CsCr5Se8 (C2/m, monoclinic), under an applied pressure of 0.5 GPa / DFT-PBEsol / highest spin magnetic moment among all atomic sites: 2.951 Bohr magnetons
TlCoCl3 (P63/mmc, hexagonal), parallel spins / WC / highest spin magnetic moment among all atomic sites: 2.421 Bohr magnetons
C14H12CoN2O10 (P-1), at 4 GPa / DFT (LDA) / highest spin magnetic moment among all atomic sites: 1.663 Bohr magnetons
Hf2TiO5 (Cmc21), at 2 GPa / DFT (r2SCAN) / highest spin magnetic moment among all atomic sites: 1.311 Bohr magnetons